Relaxed structures from a DFT study of an O vacancy near the interface of Al2SiO5 on GaN(0001)

They can include metastable forms and reference structures, such as a clean host or a free molecule. Learned potentials proposed many of the starting structures, and made any amorphous part.

A periodic cell (Al60Ga150H8N150O151Si30), relaxed in HSE06:
549
Lattice="11.037 11.47 0 -11.92 11.47 0 0.5053 -0.5656 23.5528" pbc="T T T"
N 4.941 6.296 0.014
N -4.252 8.579 0.043
N -10.47 10.132 0.039
N -8.334 12.398 0.03
N 3.14 12.398 0.042
N 0.473 1.658 0.072
N 2.695 3.967 0.112
N -3.402 5.539 0.087
N -1.204 7.839 0.089
N 7.231 8.596 0.053
N 0.975 10.14 0.066
N -2.111 10.862 0.088
N 9.386 10.864 0.082
N 0.021 13.141 0.083
N 2.247 15.436 0.086
N -3.855 17.017 0.078
N -1.628 19.311 0.062
Ga -3.48 12.167 0.517
Ga 8.023 12.19 0.503
Ga -6.534 12.961 0.474
Ga 4.942 12.955 0.508
Ga 7.137 15.187 0.546
Ga 3.194 18.993 0.527
Ga -1.605 5.995 0.631
Ga -4.786 6.804 0.634
Ga 3.612 7.551 0.555
Ga -5.621 9.827 0.561
Ga 5.84 9.827 0.567
Ga -8.657 10.561 0.597
Ga 2.803 10.563 0.609
Ga -4.359 15.209 0.579
Ga -7.416 15.989 0.594
Ga 4.065 15.978 0.579
Ga 0.968 16.774 0.612
Ga -2.055 17.477 0.608
Ga -5.239 18.294 0.632
Ga 0.153 19.797 0.649
Ga -0.791 2.997 0.653
Ga 1.416 5.3 0.655
Ga 0.572 8.336 0.687
Ga -2.556 9.069 0.731
Ga -11.806 11.372 0.717
Ga -0.348 11.383 0.735
Ga -9.677 13.665 0.702
Ga 1.802 13.667 0.699
Ga -1.223 14.482 0.682
Ga -2.986 20.544 0.717
N -3.883 3.736 2.516
N -7.862 7.561 2.52
N -5.633 9.878 2.524
N 5.839 9.881 2.533
N -3.46 12.151 2.492
N 8.027 12.159 2.482
N -6.523 12.914 2.465
N 4.95 12.915 2.486
N -4.33 15.211 2.533
N 4.065 15.968 2.549
N -0.792 2.978 2.599
N 1.422 5.297 2.603
N -1.658 6.038 2.585
N -4.761 6.805 2.587
N 3.603 7.568 2.551
N 0.55 8.337 2.614
N -2.542 9.098 2.646
N -8.717 10.617 2.552
N 2.746 10.623 2.57
N -11.824 11.376 2.633
N -0.358 11.382 2.65
N -9.629 13.662 2.623
N 1.846 13.664 2.62
N -1.233 14.453 2.612
N -7.413 15.967 2.562
N 0.978 16.766 2.567
N -2.101 17.508 2.563
N -5.205 18.279 2.587
N 0.121 19.803 2.581
N -2.978 20.569 2.633
Ga -2.571 2.466 3.178
Ga 2.747 3.998 3.205
Ga -0.341 4.765 3.227
Ga -3.438 5.52 3.189
Ga -6.537 6.285 3.174
Ga 4.935 6.292 3.175
Ga -1.215 7.816 3.248
Ga -4.33 8.589 3.213
Ga 7.149 8.595 3.201
Ga -7.399 9.337 3.176
Ga 4.071 9.345 3.187
Ga -10.474 10.115 3.231
Ga -2.138 10.893 3.241
Ga 9.348 10.897 3.219
Ga -5.216 11.654 3.177
Ga 6.27 11.656 3.171
Ga -8.274 12.396 3.196
Ga 3.198 12.398 3.207
Ga -3.017 13.934 3.18
Ga -6.095 14.694 3.17
Ga 5.389 14.698 3.164
Ga 2.304 15.47 3.191
Ga -0.781 16.244 3.216
Ga -3.882 16.999 3.186
Ga 1.442 18.531 3.221
Ga -1.648 19.287 3.22
Ga 0.526 1.699 3.252
Ga 1.875 7.066 3.251
Ga 0.995 10.12 3.254
Ga 0.085 13.171 3.263
N -2.56 2.467 5.133
N -3.436 5.527 5.147
N -6.535 6.292 5.132
N 4.935 6.293 5.134
N -7.408 9.352 5.138
N -5.208 11.653 5.136
N 6.273 11.655 5.132
N -3.003 13.931 5.134
N -6.095 14.696 5.127
N 5.388 14.703 5.124
N 2.298 15.461 5.147
N -3.882 16.995 5.139
N 0.534 1.699 5.195
N 2.737 3.99 5.161
N -0.342 4.762 5.17
N 1.859 7.068 5.194
N -1.22 7.834 5.193
N -4.328 8.597 5.162
N 7.147 8.598 5.151
N 4.063 9.358 5.15
N -10.49 10.124 5.174
N 0.98 10.127 5.199
N -2.122 10.892 5.184
N 9.36 10.897 5.161
N -8.29 12.402 5.154
N 3.184 12.406 5.165
N 0.092 13.167 5.204
N -0.781 16.23 5.155
N 1.428 18.532 5.163
N -1.656 19.301 5.164
Ga 0.092 -0.088 5.819
Ga 2.309 2.208 5.812
Ga -0.797 2.979 5.79
Ga -3.886 3.74 5.769
Ga 4.504 4.512 5.773
Ga 1.426 5.274 5.802
Ga -1.668 6.04 5.787
Ga -4.774 6.805 5.774
Ga 6.698 6.805 5.76
Ga -7.839 7.57 5.793
Ga 3.635 7.574 5.802
Ga 0.546 8.348 5.841
Ga -2.564 9.103 5.813
Ga 8.917 9.104 5.774
Ga -5.654 9.869 5.797
Ga 5.822 9.871 5.79
Ga -8.724 10.62 5.817
Ga 2.748 10.625 5.83
Ga -0.355 11.385 5.844
Ga -3.448 12.161 5.805
Ga 8.035 12.164 5.791
Ga -6.534 12.923 5.791
Ga 4.947 12.928 5.782
Ga 1.864 13.686 5.817
Ga -1.24 14.448 5.788
Ga -4.33 15.205 5.764
Ga 4.062 15.981 5.772
Ga 0.988 16.743 5.784
Ga -2.109 17.508 5.763
Ga 0.114 19.813 5.807
N -0.791 2.982 7.739
N -3.884 3.741 7.721
N 4.494 4.514 7.724
N 1.428 5.282 7.748
N -1.655 6.048 7.729
N -4.776 6.811 7.725
N 6.689 6.805 7.707
N -7.84 7.569 7.736
N 3.633 7.575 7.747
N 8.916 9.105 7.72
N -5.658 9.876 7.749
N 5.814 9.876 7.744
N 8.043 12.167 7.739
N -6.546 12.93 7.739
N 4.936 12.937 7.73
N -1.235 14.447 7.735
N -4.332 15.201 7.715
N 4.051 15.984 7.725
N 0.987 16.745 7.723
N -2.101 17.508 7.698
N 0.083 -0.09 7.777
N 2.301 2.203 7.781
N 0.555 8.369 7.794
N -2.561 9.105 7.767
N -8.734 10.617 7.779
N 2.737 10.626 7.795
N -0.364 11.383 7.807
N -3.438 12.163 7.754
N 1.854 13.684 7.785
N 0.124 19.83 7.753
Ga -3.436 5.54 8.312
Ga 7.148 8.586 8.346
Ga 6.267 11.669 8.35
Ga -0.773 16.232 8.339
Ga -3.884 17.007 8.283
Ga -1.657 19.303 8.312
Ga 0.516 1.699 8.387
Ga -2.552 2.48 8.377
Ga 2.743 4.006 8.389
Ga -0.335 4.765 8.359
Ga -6.538 6.287 8.389
Ga 4.93 6.287 8.393
Ga 1.878 7.068 8.394
Ga -1.218 7.835 8.378
Ga -4.337 8.595 8.388
Ga -7.411 9.332 8.431
Ga 4.059 9.338 8.436
Ga -2.141 10.881 8.439
Ga 9.343 10.876 8.401
Ga -5.213 11.667 8.371
Ga -8.288 12.388 8.423
Ga 3.192 12.406 8.412
Ga 0.073 13.176 8.404
Ga -2.994 13.949 8.38
Ga -6.11 14.72 8.362
Ga 5.375 14.724 8.363
Ga 2.296 15.486 8.399
Ga 1.437 18.523 8.373
Ga -10.496 10.139 8.452
Ga 0.98 10.15 8.486
N -3.414 5.553 10.237
N -3.867 17.023 10.203
N -1.631 19.296 10.229
N 0.495 1.698 10.348
N -2.54 2.498 10.34
N -0.321 4.763 10.308
N -6.535 6.264 10.339
N 1.881 7.07 10.327
N -1.188 7.828 10.318
N -4.349 8.591 10.337
N 7.141 8.574 10.284
N -5.217 11.7 10.3
N 6.262 11.695 10.279
N -2.982 13.972 10.342
N -6.119 14.739 10.309
N 5.369 14.743 10.31
N -0.765 16.229 10.277
N 1.436 18.512 10.299
N 2.726 4.006 10.352
N 4.917 6.266 10.35
N -7.406 9.301 10.377
N 4.057 9.315 10.395
N -2.182 10.883 10.415
N 9.305 10.871 10.369
N -8.292 12.377 10.399
N 3.195 12.408 10.378
N 0.054 13.175 10.37
N 2.275 15.491 10.37
N -10.518 10.17 10.454
N 0.968 10.191 10.504
Ga -4.335 15.277 10.836
Ga -2.096 17.529 10.777
Ga 2.276 2.205 10.887
Ga -3.888 3.802 10.867
Ga 1.426 5.309 10.948
Ga -1.658 6.047 10.851
Ga -4.766 6.787 10.889
Ga 6.703 6.785 10.858
Ga 5.843 9.881 10.899
Ga -6.528 12.945 10.949
Ga 4.964 12.947 10.937
Ga 1.839 13.689 10.895
Ga 0.114 19.789 10.886
Ga -0.783 3.011 10.975
Ga 4.482 4.511 11.039
Ga 0.569 8.34 10.955
Ga -2.577 9.045 11.022
Ga 8.917 9.028 10.96
Ga -5.655 9.901 10.97
Ga 11.038 11.409 11.027
Ga -3.491 12.206 10.992
Ga 8 12.184 10.95
Ga -1.228 14.498 10.984
Ga 4.043 15.991 11.019
Ga 0.947 16.776 11.002
Ga 3.626 7.532 11.111
Ga -8.692 10.566 11.13
Ga 2.808 10.623 11.118
Ga -0.453 11.428 11.071
Ga 3.179 18.989 11.071
H -2.791 20.211 12.449
H -2.438 8.766 12.523
O 6.042 10.236 12.629
O -2.143 17.242 12.599
O -5.106 17.881 12.641
O 2.203 2.081 12.745
O -3.891 3.825 12.721
O -1.692 5.683 12.694
O -4.609 6.432 12.677
O -5.518 10.41 12.688
O -4.366 15.336 12.69
O 0.416 19.57 12.68
O 1.183 5.491 12.844
O 0.938 8.231 12.768
O 7.897 12.498 12.831
O -6.473 13.315 12.811
O 5.045 13.278 12.806
O 1.808 13.546 12.762
O 3.11 18.446 12.814
O -0.435 0.395 12.869
O -0.376 3.176 12.876
O 4.109 4.169 12.889
O 3.551 7.124 12.899
O -8.278 10.233 12.874
O 3.319 10.629 12.892
O -0.872 11.879 12.926
O -3.601 12.602 12.869
O -0.823 14.651 12.872
O 3.749 15.618 12.883
O 0.641 16.892 12.906
Al 6.704 13.715 13.419
Al -4.832 13.787 13.425
Al -3.704 16.924 13.423
Al 0.589 1.774 13.513
Al -0.332 4.856 13.468
Al -3.279 5.451 13.516
Al 0.161 13.28 13.512
Al -8.094 13.618 13.609
Al 3.454 13.733 13.576
Al -0.958 16.319 13.57
Al 1.72 18.059 13.74
Al 2.14 6.686 13.792
Al 9.057 11.579 13.86
O 8.19 9.976 14.031
Al -2.445 11.728 13.952
Si 6.5 9.981 14.109
O -3.38 10.16 14.087
Si 0.067 20.251 14.091
Si 0.56 8.877 14.2
Si -5.075 10.123 14.179
O -10.402 10.275 14.199
Al 6.303 6.963 14.26
Al -5.096 7.091 14.272
Si 4.213 4.717 14.425
O 1.373 10.246 14.448
Si -8.74 10.636 14.381
Si 2.889 10.876 14.405
Si 3.89 16.249 14.402
O -0.972 8.963 14.524
O -8.455 12.215 14.549
O -3.334 7.112 14.612
O -2.716 15.925 14.584
O -3.845 18.378 14.61
O -1.412 20.008 14.569
O 5.967 8.573 14.664
O -5.563 8.672 14.654
O 3.06 12.453 14.746
O 5.518 5.52 14.826
O -5.884 5.634 14.809
O -2.727 4.553 14.918
Al 8.83 8.484 14.902
Al -2.638 8.705 14.891
O 2.532 16.925 15.043
O 0.933 19.12 15.002
O 2.925 5.515 15.101
O 1.17 7.592 15.085
O 6.827 13.802 15.095
O -4.837 14.06 15.098
O -7.926 14.674 15.102
O 3.787 14.733 15.092
O 0.767 1.768 15.192
O -0.268 5.318 15.218
O 6.117 11.102 15.174
O 0.329 13.155 15.177
O -5.49 11.188 15.303
O -0.683 16.919 15.399
O 9.344 12.07 15.459
O -2.305 12.325 15.535
O 3.588 10.309 15.834
Si -1.662 4.815 16.025
Si -2.138 16.306 16.023
Al -0.018 18.337 16.328
Al 0.092 6.817 16.422
Al 1.065 0.755 16.498
O 8.6 9.121 16.455
O -2.859 9.283 16.477
Al 5.24 11.015 16.65
Al 0.694 12.397 16.619
Al 3.376 13.728 16.595
Si 6.37 13.838 16.581
Si -5.282 14.051 16.591
O -10.768 10.509 16.733
O 5.009 12.903 16.803
Al -8.377 13.929 16.774
O -1.818 14.88 16.796
O -1.291 3.487 16.866
O -1.717 6.194 16.936
Al -8.691 10.561 16.931
O 0.811 10.661 16.896
O -6.641 13.161 16.887
O 1.265 15.021 16.906
Al 2.39 16.421 16.921
O -2.638 17.484 16.945
O 1.838 3.489 17.02
Al 2.778 5.098 16.974
Al -5.766 11.47 16.966
Al 9.078 12.486 17.049
Al -2.447 12.942 17.104
O -9.209 12.385 17.175
O 2.334 12.477 17.313
O 6.216 15.266 17.256
O -5.181 15.436 17.339
O 1.421 6.19 17.421
O -0.272 8.226 17.403
Al 2.695 10.666 17.393
O 1.2 17.683 17.385
O -0.673 19.546 17.384
O -4.329 12.923 17.48
O 7.443 12.999 17.563
O 3.579 17.887 17.562
Al 0.252 3.199 17.671
O 4.061 3.972 17.693
O 3.813 6.662 17.729
Al -0.229 14.785 17.666
O 3.582 15.192 17.681
O -0.19 1.311 17.844
O -4.651 6.761 17.793
O 6.575 6.772 17.792
O 6.558 10.069 17.8
Si 8.144 9.564 17.877
Si -3.195 9.712 17.941
O -7.146 10.713 17.879
O -0.562 12.931 17.902
Si 0.075 20.848 17.881
O -9.309 9.031 17.975
Si 0.422 9.505 17.977
O -4.802 10.161 17.994
O 2.04 9.102 18.208
O 4.257 10.795 18.204
Al -2.929 6.732 18.256
O 9 11.031 18.267
O -2.494 11.241 18.275
Al -3.637 18.091 18.273
Si -6.098 6.728 18.448
Al 2.201 18.8 18.398
Al 2.327 7.353 18.467
Si 5.212 6.924 18.595
Al 5.094 15.409 18.579
Al -6.357 15.618 18.627
O 8.392 8.329 18.882
O -2.882 8.425 18.868
O -6.682 8.124 19.102
Al -6.188 9.799 19.055
O -2.739 14.016 19.125
O -0.633 15.657 19.105
O -0.082 3.995 19.192
O -0.203 10.271 19.216
O -0.504 21.613 19.154
O -2.527 5.295 19.258
Al 5.453 10.069 19.252
Al 10.417 11.517 19.263
Al -1.117 11.713 19.264
O 4.905 8.332 19.355
Al 7.137 13.164 19.42
O -3.173 16.741 19.378
O -2.299 2.525 19.522
Al -4.354 13.298 19.455
O 4.947 16.937 19.515
O 5.271 5.608 19.611
Si -2.178 15.534 19.599
Si -1.641 4.049 19.662
O 5.763 14.203 19.659
O -5.743 14.331 19.661
O 6.695 11.513 19.971
O 1.689 18.441 19.982
O 2.039 6.985 20.076
O -4.685 11.729 20.151
O -0.751 0.856 20.887
O -6.083 9.936 20.878
O -1.242 12.423 20.93
O 5.342 10.058 21.111
O -1.764 15.207 21.209
O 1.448 2.562 21.343
O -1.311 3.803 21.304
O 2.332 4.733 21.332
O -2.085 7.236 21.334
O -5.136 7.463 21.294
O -3.442 9.774 21.337
O -10.15 11.098 21.318
O 1.263 11.102 21.335
O -4.129 13.749 21.306
O 0.985 14.041 21.312
O 1.886 16.194 21.282
O -2.52 18.771 21.328
O 6.32 7.52 21.375
O -8.528 9.051 21.354
O 2.904 9.085 21.384
O 8.041 9.835 21.369
Si -4.707 10.742 21.424
O 7.229 13.403 21.372
O -7.293 14.119 21.444
O 4.171 14.099 21.424
Si 1.963 17.827 21.445
Al -2.02 2.126 21.515
Al -5.816 5.836 21.498
O 0.33 6.032 21.518
Si 2.361 6.365 21.525
Al 4.575 8.469 21.538
O 0.208 8.649 21.48
Si 6.768 10.795 21.502
Si 5.808 14.377 21.525
Si -5.667 14.484 21.527
Al 0.028 15.703 21.547
O 6.266 15.92 21.494
O -5.279 16.033 21.531
O -0.109 17.515 21.453
O 3.613 18.134 21.488
O -0.188 20.117 21.459
Al 0.486 4.216 21.599
Al 5.598 5.922 21.556
O 3.995 6.723 21.552
Al -6.87 8.416 21.574
Al -3.552 8.074 21.7
Al 7.921 8.117 21.702
Al -2.435 13.615 21.681
Al 0.854 0.988 21.771
Al 3.066 3.221 21.821
Si -9.941 9.591 21.819
Si 1.491 9.6 21.846
Al 0.39 12.481 21.788
Al 2.611 14.683 21.794
Si -0.603 7.304 21.892
Si -1.031 18.789 21.86
H -2.927 4.99 22.621
H -1.601 10.214 22.624
H 9.888 10.225 22.618
H -7.897 11.84 22.565
H 3.597 11.827 22.577
H -3.414 16.463 22.613
N -4.757 11.1 23.21
N 6.743 11.121 23.271
N 1.878 17.994 23.349
N -2 1.921 23.422
N 2.293 6.527 23.407
N 5.874 14.149 23.424
N -5.594 14.165 23.416
N 0.218 4.166 23.538
N -6.003 5.706 23.52
N -6.84 8.742 23.488
N 4.613 8.752 23.513
N -2.456 13.389 23.515
N -0.244 15.639 23.494
